Simulation summary

trigonal BaYPd2P2 (P-3m1)
functional: r2SCAN
resistivity ρ at 300 K: 21.2 μΩ·cm

trigonal ordered ZrS0.5Se0.5Te (P3m1), ε_[11-20] = -0.8%, uniaxial
functional: r²SCAN+D3(BJ)
lattice parameter a: 3.764 angstrom
unit-cell parameter c: 13.38 angstrom
ρ_calc: 5.580 g/cc
⟨d_NN⟩: 2.768 angstrom
min. S–1NN distance: 2.611 angstrom
longest S bond length in the first coordination shell: 2.614 angstrom

trigonal RbMgBiBr6 (P312)
functional: AM05
remark: doubtful: it relaxed to a cell whose proportions differ from the given one's by over 8%
calculated minimum direct band gap: 3.348 eV

Zr4N2AsSb (P-6m2)
functional: HSE03
N(E) within ~0.2 eV of E_F: 0.323 states/eV per atom